Task: estimate the ωB97M-V//r2SCAN+rVV10 result for the reaction HfH2* + F* + SiH4(g) → HfH3* + SiH3F(g) at a top Hf atom (originally bonded to 6 F) on HfF4(100) (1.52 nm² cell) (remark: not checked against measurements).
Answer: reaction energy of the ligand's uptake 1.06 eV

Q: What does GGA-PBEsol give for the band of the rock of CH3 bonded to N (mixed with the rock of CH3 bonded to C; the lower in wavenumber of 2 such; 5 modes per cell) at the reacting site after the step N-H* + Hf(NEtMe)4 → N-Hf(NEtMe)3* + HNEtMe on α-cristobalite SiO2(101) with 4.9 NH2 per nm² (1.6 nm² cell) (remark: not checked against measurements; one of several forms of this termination; the product may have lower forms)?
A: The infrared intensity (per cell, field normal to the surface) is 3.3 km/mol.

Q: What does harmonic transition-state theory on optB88-vdW//rev-vdW-DF2 give for the reaction Mo(CH2CHCH2)Cp(CO)2* → MoCp(CO)2* + CH2CHCH2* on Mo(110) precovered with 1.1 (Cp) per nm² (supercell area of 1.75 nm²) (remark: the same calculation in rev-vdW-DF2 missed its lab check on clean surfaces' barriers; the saddle has no imaginary mode on a rigid slab; may be too fast, as any rise to the separated fragments isn't counted)?
A: The log10 of the reaction probability per collision from the gas (300 °C, if the layer doesn't block it) is 0.0.

Task: estimate the HSE result for Cd on Si's site in diamond cubic Si in Fd-3m (in its lowest form at each charge).
Answer: change in formation energy at a hydrostatic volume change of -1.5% (charge -1, Fermi level at the valence band top) 93 meV, change in formation energy at a hydrostatic volume change of +1.5% (charge -1, Fermi level at the valence band top) -93 meV, change in formation energy at -2% biaxial strain in the (001) plane in the most favourable orientation (charge -1, Fermi level at the valence band top) -27 meV, change in formation energy at +2% biaxial strain in the (001) plane in the most favourable orientation (charge -1, Fermi level at the valence band top) -413 meV, change in formation energy at -1% strain under uniaxial stress along [110] in the most favourable orientation (charge -1, Fermi level at the valence band top) -88 meV and change in formation energy at +1% strain under uniaxial stress along [110] in the most favourable orientation (charge -1, Fermi level at the valence band top) -104 meV